First-principles data

Nb3Sb2 (space group R-3m) (at 1 GPa) was studied in r2SCAN+D3(BJ)-ATM, where its average volume per atom equals 21 Å3/atom.
Within MS2, MgCu2SiSSe3 (space group Cm, #8) is found to have a calculated band gap of 1.4 eV.
MgCd3Te4 (space group Pm-3m) was studied in DFT (LDA), where its ΔE_f equals -0.4 eV atom⁻¹.
Within DFT-PBEsol, Sr2LuNbO6 (space group C2/m, #12) is found to have a hole effective mass (harmonic mean over directions) of 0.851 m_0, a shear modulus (VRH average) of 72.53 GPa, a Young's modulus (Voigt–Reuss–Hill average) of 187.8 GPa, a ν_H of 0.294 and a longitudinal sound velocity v_l (polycrystalline) of 6.160 km/s.
HfTiGe (space group P4/nmm, #129) was studied in rMS-RPBEl, where its N(E) within ~0.2 eV of E_F equals 0.774 states/eV per atom.
C4H5N3O2 (space group P1) (+1.5% uniaxial strain along [100]) was studied in r2SCAN+rVV10, where its hole effective mass (harmonic mean over directions) equals 1.392 m_0.
SnSi4CGe4 (space group I-4m2, #119) (+4.5% shear strain between [110] and [001]) was studied in DFT (r2SCAN), where its mean nearest-neighbour (NN) spacing equals 2.288 Å, its minimum first-shell coordination distance d_min of Sn equals 2.547 Å and its longest Sn–X distance (X = first-shell neighbor) equals 2.578 Å.
PdMnO2 (space group R-3m, #166) was studied in DFT (r2SCAN), where its N(E) within ~0.2 eV of E_F equals 0.485 states/eV per atom, its average Fermi velocity equals 3.073 10⁵ m/s, its degree of spin polarisation around E_F equals 43.15 % and its largest single-site spin moment (m_max) equals 3.702 μB.